Simulation summary

compound	space group	system	functional	remark	result
cleavage of the Ge–Si bond by aqueous OH⁻ in the Ge(SiH3)F2-SiH3 cluster model of SiGe	-	3 additional explicit water molecules, 1 M etchant, associative mechanism	ωB97M-V/SMD//B3LYP-D4	this method missed its lab check; ωB97M-V's barriers for Ge and SiGe are far above those from measured etch rates	contribution of the gas-phase electronic energy to Δ‡G at T = 25 °C 136.8 kJ/mol; ΔΔG‡_solv (continuum model, 25 °C) 11.0 kJ/mol; ΔZPE term of the free-energy barrier ΔG‡ at 25 °C -22.8 kJ/mol; ΔH‡_thermal (25 °C, excl. ZPE) 2.2 kJ/mol; −TΔS contribution to ΔG‡ at 25 °C -7.6 kJ/mol
Al8Mo3	C2/m	Mo vacancy, the 4i Mo site, cell with β = 101°	r2SCAN + defect scattering theory	not checked against measurements; only the initial slope, as a whole at.% may add far less; may not be converged with the cell's size	orientationally averaged specific residual resistivity (dilute limit) 14300 μΩ cm per at.%; a-axis residual resistivity per atomic percent in the dilute limit 10800 μΩ cm per at.%; b-axis residual resistivity per atomic percent in the dilute limit 19600 μΩ cm per at.%; out-of-plane (c-axis) residual resistivity per at.%, dilute limit 12800 μΩ cm per at.%
non-crystalline SiO2 with 4.1 surface OH groups per square nanometer	-	reaction O-H* + CoCp2 → O-Co(C5H5)* + CpH (CoCp2 = bis(cyclopentadienyl)cobalt) at a full inhibitor layer of acetic acid (bound by AcOH + OH* → C2H3O2* + H2O; 3.4 per nm²), less one molecule per cell,, 1.45 nm² supercell, gas pressure 10 Pa	transition-state theory on rev-vdW-DF2//r2SCAN+rVV10	not checked against measurements; its electronic state is in doubt; one patch of a glass that a learned potential made; the slab has a lower form; with estimated vibrations	250 °C desorption rate constant of the gaseous product, as log10(k/s⁻¹) 9.7
the reaction Ir(acac)(CO)2* → Ir(CH3C(O)CC(CH3)O)(CO)2* + H* on Ir(211)	-	acac: acetylacetonate	rev-vdW-DF2	this method puts whole depositions too far uphill	ΔE_rxn (species adsorbed separately) -0.46 eV
NiTe	R-3m	r²SCAN geometry	DFT-r2SCAN	without dispersion, so weakly bound layers or chains may lie too far apart	Fermi velocity averaged over the Fermi surface 5.23 ×10⁵ m/s
non-crystalline TiO2 with 4.1 surface OH groups per square nanometer	-	reaction HfCp2Me2 → Hf(C5H5)2Me* + Me* (HfCp2Me2 = bis(cyclopentadienyl)dimethylhafnium), 1.46 nm² supercell, gas pressure 10 Pa	transition-state theory on r2SCAN+rVV10	this method missed its lab check on sticking probabilities; a lower path may exist; one patch of a glass that a learned potential made; the product can fall back, so it assumes a further step that takes 1 s; with estimated vibrations	log10 of the net rate per site in s⁻¹ at 150 °C, ignoring competing reactions 0.1; log10 of the net rate per site in s⁻¹ at 250 °C, ignoring competing reactions -3.0; log10 of the net rate per site in s⁻¹ at 350 °C, ignoring competing reactions -5.1; log10 of the net rate per site in s⁻¹ at 450 °C, ignoring competing reactions -6.6
beta-Ga2O3	C2/m	Ge on Ga's site, tetrahedral Ga site, charge +1, no free-carrier scattering, 1e20 defects/cm³	HSE06 (partly with r2SCAN force constants) + T-matrix and Boltzmann transport	the same calculation in r2SCAN missed its lab check on dopants that give free carriers; the defect's scattering is probably a little low	avg. phonon-defect scattering rate (ΔIFC only, f = 1.5 THz) 0.27 ns⁻¹; avg. phonon-defect scattering rate (ΔIFC only, f = 2 THz) 1.8 ns⁻¹; avg. phonon-defect scattering rate (ΔIFC only, f = 3 THz) 6.7 ns⁻¹; avg. phonon-defect scattering rate (ΔIFC only, f = 4 THz) 23 ns⁻¹; avg. phonon-defect scattering rate (ΔIFC only, f = 6 THz) 18 ns⁻¹
m-ZrO2	-	As_{Zr} center, charge -1, atom: As with 3 O at 1.82 to 1.86 Å, part of the defect	PBEsol ΔSCF on r2SCAN geometries	such values missed their lab check	ΔEB(As 3d) relative to As_Zr (q = +1) -1.53 eV
gaseous Zr(MeCp)(OMe)	-	name: methoxo(methylcyclopentadienyl)zirconium	ωB97M-V without VV10//ωB97X-D3(BJ)	not checked against measurements	rotationally averaged electronic polarisability in the static limit 21.9 Å³
native oxide of molybdenum, modeled as amorphous MoO3 with 4.1 OH per nm²	-	reaction Hf(NMe2)4 → Hf(NMe2)3* + NMe2* (Hf(NMe2)4 = tetrakis(dimethylamido)hafnium) at a full inhibitor layer of (dimethylamino)trimethylsilane (bound by SiMe3(NMe2) + H* → SiC3H9* + C2H7N; 2.7 per nm²), 1.46 nm² supercell, gas pressure 10 Pa	transition-state theory on HSE06-D3(BJ)//r2SCAN+rVV10	not checked against measurements; a surface atom is drawn up, over an unknown barrier; from a constrained structure, not a true saddle; one patch of a glass that a learned potential made; the product can fall back, so it assumes a further step that takes 1 s; with estimated vibrations	log10 of the net rate per site in s⁻¹ at 150 °C, ignoring competing reactions -15.7; log10 of the net rate per site in s⁻¹ at 250 °C, ignoring competing reactions -15.8; log10 of the net rate per site in s⁻¹ at 350 °C, ignoring competing reactions -15.8
Si0.5Ge0.5(100)-(2×1), with one H on each dimer atom	-	BCl3 adsorbed, 1.22 nm² cell	HSE06-D3(BJ)//r2SCAN+rVV10	not checked against measurements; one random arrangement of the alloy	non-dissociative adsorption energy (negative if bound) -0.39 eV
Si(110) surface with each topmost Si atom bonded to one F atom	-	etch step (*Si)(*SiF)SiF2 + HF(g) → (*Si)SiF3 + *SiHF (HF breaking the Si-Si chain bond; once the site has reacted with 1 F2), in-plane cell area of 1.25 nm²	HSE06-D3(BJ)//r2SCAN+rVV10	r2SCAN+rVV10 missed its lab check on barriers	activation energy from the adsorbed state 1.67 eV; E(TS) − E(separated reactants) 1.46 eV; reverse barrier height 2.36 eV; effective activation energy Ea,eff (greatest rise from any state to any later state) 1.67 eV
In-Ga-Zn oxide (amorphous, 1:1:4 metal atomic ratio)	-	Zn atom (bonded to 4 O; 3.77 Å from the defect) at an O vacancy (charge +2; the missing O was bonded to 2 In, 1 Ga and 1 Zn; nearest metals In at 1.9 Å, Zn at 2.0 Å, Ga at 2.4 Å, In at 2.6 Å and Zn at 3.2 Å)	DFT-r2SCAN	such values missed their lab check; a learned potential made the glass	QCC C_Q for Zn-67 13.0 MHz; quadrupole asymmetry parameter η 0.81
aqueous [Ti(C5H7NO4)(OH)2(H2O)]	-	octahedral, singlet, ligand bound by 1 amine N and 2 carboxyl O; ligand, in any protonation state: L-glutamate	B3LYP-D4/C-PCM with 12 explicit outer waters	-	mean Ti–O_carboxyl distance 2.015 Å; mean length of the Ti–N bonds to the ligand's amine donors 2.266 Å; mean Ti–O(hydroxo) distance 1.811 Å; mean Ti–O(water) bond distance 2.099 Å; number of hydrogen bonds donated to outer-sphere water molecules 4; number of H-bonds accepted from outer-shell waters 6
isolated neutral P–Tl atom pair	-	different orbitals for different spins, lowest state found	scalar-relativistic ωB97M-V	unlike r2SCAN's	net number of unpaired spins at a separation of 0.25 Å 0.00; net number of unpaired spins at a separation of 0.4 Å 0.00; net number of unpaired spins at a separation of 0.45 Å 0.00; net number of unpaired spins at a separation of 0.5 Å 0.00
H2 adsorbed on amorphous Al2O3 with 7.2 OH per nm²	-	coverage 0.90 per nm², intact	HSE06-D3//r2SCAN+rVV10	not checked against measurements; one small patch, and a learned potential made the glass; the surface is metastable, as it has a lower form	ΔE_ads (negative means binding) -0.14 eV
1L MoS2, chlorine-for-sulfur substitution, 8.6 atoms/nm²	-	cell area 1.40 nm²	rev-vdW-DF2//r2SCAN+rVV10	a rebuilt layer, which a real surface needn't reach	vacuum-level shift ΔE_vac from the unmodified surface, with the slab-interior potential as reference -0.84 eV
the reaction AlH(CH3)2Cl* → Al(CH3)2Cl* + H* on Al/Ni-terminated NiAl(110)	-	-	rev-vdW-DF2	this method missed its lab check; the saddle is mainly another motion than the bond's breaking	activation energy (Ea) relative to the adsorbed reactant state 0.07 eV
Cu at the Σ17 (530)[001] symmetric tilt grain boundary in bcc Mo	-	substituting for Mo, 1.15 solute atoms per nm²	DFT-r2SCAN	-	minimum Cu-Mo distance 2.46 Å; Bader charge on the copper solute -0.54 e; expansion normal to the boundary relative to the clean boundary -0.04 Å
clean RuAl(110) surface	-	intact adsorbed EtSH, adsorption density 1.00 nm⁻²	r2SCAN on r2SCAN+rVV10 geometries	at best metastable, as a reacted form is lower	Φ (with adsorbate) 3.79 eV
clean W(110)	-	ZrCl4 adsorbed on a full inhibitor layer of butanethiol (bound by BuSH → C4H9* + S* + ½ H2; 2.7 per nm²), less one molecule per cell,, supercell area of 1.48 nm²	r2SCAN+rVV10	not checked against measurements	non-dissociative adsorption energy (negative if bound) -2.57 eV
gaseous RuOF	-	-	ωB97M-V//PBE0-D3(BJ)	a ground state's spin is unsure	energy of the quartet relative to the doublet 32.2 kJ/mol
wurtzite Al0.67Sc0.33N with 16.7% Y on the cation sublattice	-	film orientation (0001), 0% biaxial strain, single quasi-random Al24Sc16Y8N48 supercell, mono-domain	DFT-r2SCAN	the same calculation in r2SCAN+rVV10 missed its lab check	clamped-film piezoelectric coefficient d33,f along the film normal 16.56 pm/V
Al(CH3)2I* decomposition to Al(CH3)I* + CH3* on an Al-terminated γ-TiAl(110) slab	-	-	harmonic transition-state theory on RPBE//rev-vdW-DF2	a reactant or product has no intact minimum	300 °C reverse rate constant per site at unit coverages, log10(k/s⁻¹) 10.2